Computed values

Formula, Symmetry, System, Functional, Remark, Work function [eV]
Mn5Co2, C2/c, "(110) surface, 7.9 Å film", DFT (PBEsol), doubtful, 4.41
W₂Ti (001), "I4/mmm, No. 139", 9.5 Å thick layer, DFT (PBEsol), -, 4.17
GaIn₂Mg₆ (101̄0), "P6̄2m, No. 189", 6.9 Å thick layer, hybrid DFT (HSE06), -, 3.94
Fe4Co3, R-3m, "(0001) surface, 11.3 Å film", hybrid DFT (HSE06), -, 3.85